Within WC, full-Heusler Co2FeAl(110) (thickness t = 4.0 Å) (remark: doubtful: it includes the strain energy of another functional's geometry) is found to have an E_surf of 2.76 J/m2. The (11-20) surface of InGaAlP3 (P3m1) (6.0 Å film) was studied in WC (remark: doubtful: it includes the strain energy of another functional's geometry), where its E_surf equals 0.85 J/m2. The (001) surface of BaNi2As2 (C2/m) (11.7 Å film) was studied in GGA-PBEsol, where its E_surf equals 0.76 J/m2. Within GGA-PBEsol, TiWSi4(010) (Amm2) (thickness t = 6.7 Å) is found to have an E_surf of 2.03 J/m2.